Simulation summary

InBSb2 (P-4m2), +3% biaxial strain in the (100) plane, other dimensions held by GGA-PBEsol → density of states within about 0.2 eV of the Fermi energy 0.188 states/eV per atom, average band velocity magnitude at E$_F$ 4.635 10⁵ m/s, energy difference ΔE with respect to the unstrained lattice 18.78 meV atom⁻¹, ⟨σ$_∥$⟩ (tension positive) 3.696 GPa
Ta$_4$PI (P4mm) by rev-vdW-DF2 (remark: doubtful) → density of states within about 0.2 eV of the Fermi energy 0.619 states/eV per atom
antiperovskite Sc$_3$InN by TPSS → density of states within about 0.2 eV of the Fermi energy 0.469 states/eV per atom
TaCoAl (Cmmm), at 3 GPa by GGA-PBE → density of states within about 0.2 eV of the Fermi energy 0.800 states/eV per atom